First-principles data

* zirconium silicate (ZrSiO₄) (space group F4̄3m), under biaxial strain of -1.5% in the (110) plane, other dimensions fixed: LDA energy relative to the unstrained structure 7.751 meV atom⁻¹, ⟨σ∥⟩ (tension positive) -3.713 GPa
* FeAlBi₂O₆ (space group R3), uniaxial [0001] strain of +3%, laterally clamped: PBEsol (remark: not the ground state) net magnetic moment μ 0.50 μB per atom
* BiSbAs2O10 (space group P-1), -2% biaxial strain in the (100) plane: PBE effective mass of electrons 0.62 m₀
* wurtzite zinc oxide, ε_[11̄00] = +1.6%, uniaxial: MACE-MPA-0 (machine-learned potential) min. optical phonon freq. at Γ (imag. as negative) 92.56 cm-1